Simulation summary

Ge(111), with one Cl on each top Ge atom, etch step H(g) → H (on its neighbour Ge), with none of the surface's bonds parted (the first reaction of H• near the Ge-Ge back bond of (*Ge)3GeCl), 1.25 nm² cell / r2SCAN+rVV10 / d_Ge-H (new bond, product): 1.60 Å